First-principles data

r2SCAN on HSE06 geometries run on wurtzite AlN in P63mc, Mg on Al's site next to a vacancy of N, charge -1, spin 1/2, about Cs symmetry, nucleus: N with 3 Al at 1.85 Å and 1 Mg at 2.07 Å, 4.87 Å from the atom with the most spin (remark: in a test radical the isotropic part was over 25% off the all-electron value) finished: isotropic ¹⁴N hyperfine coupling a = 3.64 MHz, axial ¹⁴N hyperfine coupling b (A∥ = a + 2b) = 0.31 MHz